Simulation summary

r2SCAN on r2SCAN+rVV10 geometries run on isolated HfO2(111) slab of 5 cation planes constructed from the rhombohedral R3 phase, indexed on a 5.1 × 5.1 × 5.1 Å cell, 1×2 cell, with 1 × (O²⁻ added on the positive face and O²⁻ taken off on the negative face) per 88 Å² cell, faces named by its polarization as cut (remark: not checked against measurements; the film left that phase as it relaxed, and what it became depends on the search; rough, as the bare film leaves this phase) finished: energy change from the bare film (per pair of charges put on the faces, negative if favorable) = -0.905 eV
one-shot HSE06 on r2SCAN+rVV10 orbitals and geometries run on freestanding (111)-oriented ZrO2 thin film 5 cation layers thick, cut from the ferroelectric orthorhombic Pca2_1 phase, polar along c, each face carrying 4 H2O per 46 Å² surface cell (remark: the same calculation in r2SCAN+rVV10 missed its lab check; includes the effect of the field from its faces' net charge) finished: energy change from the bare film (per H2O taken up, negative if favorable) = -0.965 eV
HSE06 on r2SCAN+rVV10 geometries run on unsupported (112) nanosheet comprising 8 cationic layers of t-Hf0.5Zr0.5O2 (P42/nmc), indexed on a 3.6 × 3.6 × 5.2 Å cell, Hf and Zr in alternate planes, with 1 × (3 O replaced by 2 N) on each face per 37 Å² cell (remark: not checked against measurements; it may have no barrier to the lower form; rough, as the bare film leaves this phase; only metastable) finished: energy change from the bare film (per 3 O replaced by 2 N, taking up NH3 and giving off H2O, negative if favorable) = 4.385 eV